Crystal	Case	Method	Remark	Activation energy offset from titanium self-diffusion by vacancy hopping (migration energy difference minus vacancy binding energy) [eV]
Pd substituting for Ti in amorphous Ti42C17N41	sample mean, one value per site	PBEsol on r2SCAN geometries	not checked against measurements; a learned potential made the glass; some hops end in hardly any well; some hops differ from the host atom's; sites were chosen for an easy hop of the host's atom	-0.82
Ru substituting for Ti in amorphous TiN	sample mean, one value per site	PBEsol on r2SCAN geometries	not checked against measurements; a learned potential made the glass; the electronic state varies in some hops; only 2 sites gave a value; sites were chosen for an easy hop of the host's atom	0.34
Sn on Ti's site in amorphous Ti42C17N41	mean over sites	RPBE on r2SCAN geometries	not checked against measurements; a learned potential made the glass; some hops differ from the host atom's; some hops end in hardly any well; sites were chosen for an easy hop of the host's atom	-1.36
Ir on Ti's site in amorphous Ru50Ti50	mean over sites	r2SCAN	this method missed its lab check; a learned potential made the glass; only 1 site gave a value; sites were chosen for an easy hop of the host's atom	0.40
Si on Ti's site in amorphous Ti42Si8N50	mean over sites	r2SCAN	not checked against measurements; a learned potential made the glass; some hops differ from the host atom's; other atoms move most in some hops; sites were chosen for an easy hop of the host's atom	-0.07
Mo on Ti's site in amorphous Ti42Si8N50	mean over sites	r2SCAN	not checked against measurements; a learned potential made the glass; other atoms move most in some hops; sites were chosen for an easy hop of the host's atom	0.46
Au substituting for Ti in amorphous Ti42C17N41	sample mean, one value per site	RPBE on r2SCAN geometries	not checked against measurements; a learned potential made the glass; some hops differ from the host atom's; some hops don't start from their lowest state; only 2 sites gave a value; sites were chosen for an easy hop of the host's atom	-1.56
Mg on Ti's site in amorphous Ti42Si8N50	mean over sites	r2SCAN	not checked against measurements; a learned potential made the glass; some hops don't start from their lowest state; other atoms move most in some hops; some hops differ from the host atom's; only 2 sites gave a value; sites were chosen for an easy hop of the host's atom	-0.60